Calculated properties

clean Ru(0001) vs. amorphous SiO2 with 4.1 OH/nm², initial uptake of tricarbonyl(trimethylenemethane)ruthenium after the inhibitor butylamine (100 Pa; a full layer wherever it stays), 10 Pa precursor partial pressure | transition-state theory on rev-vdW-DF2//r2SCAN+rVV10 (no better than guessing on published processes) (remark: this method missed its lab check on sticking probabilities; first steps on ideal surfaces, not a film's selectivity; one patch of a glass that a learned potential made; the reference surface relaxed to a lower form; the slab has a lower form; this approach missed its lab check on selectivity; uptake on Ru(0001) is rough) | log10 of the uptake rate on Ru(0001) over that on SiO2 (150 °C) 4.1